LC-ωPBE-D3(BJ)/SMD//B3LYP-D4 with no outer waters predicts that the aqueous equilibrium [Zr(OH)4(H2O)2] + HNO2 ⇌ [Zr(NO2)(OH)3(H2O)2] + H2O (ligand, in any protonation state: nitrite) (remark: not checked against measurements, and ωB97M-V/SMD's mean absolute error on binding constants is 8.1 log units) has a logarithm of the equilibrium constant (log_10 K) at 25 °C of 4.6.

r²SCAN predicts that cubic Co1 Si2 (space group Fm-3m) (fluorite-type structure, under a constant hydrostatic pressure of 8 GPa, in shear on (001) along [110], other stresses relaxed, stress and strain counted from the hydrostatic state) (remark: past the first instability in r2SCAN) has a strain normal to the shear plane at 14% shear strain of -1.6 %, a strain normal to the shear plane at 15.8% shear strain of -1.9 %, a strain normal to the shear plane at 16.6% shear strain of -2.1 %, a strain normal to the shear plane at 17.5% shear strain of -2.1 %, a strain normal to the shear plane at 21% shear strain of -2.3 % and a strain normal to the shear plane at 24.5% shear strain of -2.2 %.